{"formula": "Langmuir–Hinshelwood step Zn(C₂H₅)* + RuCl₄* → Zn(C₂H₅)Cl* + RuCl₃* on Ru(0001)", "xc": "harmonic transition-state theory on optB88-vdW//rev-vdW-DF2", "remark": "the same calculation in rev-vdW-DF2 missed its lab check on barriers; DFT didn't follow the whole path; a reactant or product has no intact minimum", "log10 of the site-normalized forward rate constant in s⁻¹ at unit coverages, 200 °C": -16.2, "log10 of the site-normalized forward rate constant in s⁻¹ at unit coverages, 300 °C": -11.0, "log10 of the site-normalized forward rate constant in s⁻¹ at unit coverages, 400 °C": -7.4}